Formula; Symmetry; Method; Frequency of the lowest Γ-point optical mode (negative values denote imaginary frequencies) [cm⁻¹]; ρph(300 K) in the ab plane [μΩ·cm]; ρc (phonon-limited, 300 K) [μΩ·cm]; λe-ph; Mean free path le of conduction electrons at 300 K [nm]
HfNbMo6; P4/mmm; GGA-PBEsol; 124.3; 6.358; 6.221; 0.321; 12.27